ZnTe (space group F-43m), +1.5% biaxial strain in the (001) plane, other dimensions held by bond-order (force field) → E(ε) − E(0) 4.540 meV/atom, avg. in-plane stress (+ = tension) 1.681 GPa
YRe2SiC (space group Cmcm), +2.4% shear strain between [010] and [001] by PET-OMat-S (machine-learned potential) → E(ε) − E(0) 1.928 meV/atom, stress in shear 1.681 GPa
rhombohedral lanthanum aluminate, +2.25% uniaxial strain along [11-20], other dimensions held by MACE-MPA-0 (machine-learned potential) → E(ε) − E(0) 5.846 meV/atom, σ_uniaxial (tensile > 0) 7.421 GPa
δ-tungsten mononitride, +3.6% uniaxial strain along [1-100] by DFT (PBE) (remark: doubtful) → E(ε) − E(0) 20.39 meV/atom
NaLaHf2O6 (space group I-42m, tetragonal), +2% uniaxial strain along [001], other dimensions held by DFT (PBEsol) (remark: doubtful) → E(ε) − E(0) 5.337 meV/atom
Sn3Ge3Si4 (space group Imm2, orthorhombic), -0.75% uniaxial strain along [010] by GFN1-xTB (tight binding) → E(ε) − E(0) 0.359 meV/atom, σ_uniaxial (tensile > 0) -0.566 GPa
beta-sodium disulfide, -3% biaxial strain in the (11-20) plane by PBE+D3 → E(ε) − E(0) 7.022 meV/atom, avg. in-plane stress (+ = tension) -1.665 GPa
YPaO4 (space group I4_1/amd, tetragonal), +4.5% biaxial strain in the (001) plane by MACE-MPA-0+D3(BJ) (machine-learned potential) → E(ε) − E(0) 65.91 meV/atom, avg. in-plane stress (+ = tension) 17.18 GPa
In6PAs4Sb (space group R3), +1% uniaxial strain along [1-100], other dimensions held by MACE-MPA-0 (machine-learned potential) → E(ε) − E(0) 0.732 meV/atom, σ_uniaxial (tensile > 0) 0.775 GPa
SnGeS2TeSe, 2D sheet, +1% uniaxial strain in its plane, at right angles to a shortest lattice vector by DFT (PBE) → E(ε) − E(0) 0.713 meV/atom, uniaxial stress as force per unit width (positive for tension) 0.548 N/m
rock salt tantalum carbide, +3% uniaxial strain along [001] by PET-MAD-S 1.6 (machine-learned potential) → E(ε) − E(0) 16.27 meV/atom, σ_uniaxial (tensile > 0) 14.95 GPa
CaCu5 (space group P6/mmm, hexagonal), +1.5% biaxial strain in the (0001) plane by PET-OMAD-S (machine-learned potential) → E(ε) − E(0) 3.036 meV/atom, avg. in-plane stress (+ = tension) 2.204 GPa